When an O atom (bonded to 3 In and 1 Ga; 3.58 Å from the defect) at an O vacancy (charge 0; the missing O was bonded to 1 In and 3 Zn; nearest metals Zn at 1.6 Å, In at 1.7 Å, Zn at 1.8 Å, Zn at 2.8 Å and Zn at 3.3 Å) in amorphous form of InGaZnO4 is calculated with HSE06 on r2SCAN geometries (remark: such values missed their lab check; a learned potential made the glass; includes a lasting rearrangement of the glass), the quadrupole coupling C_Q of ¹⁷O is -1.11 MHz.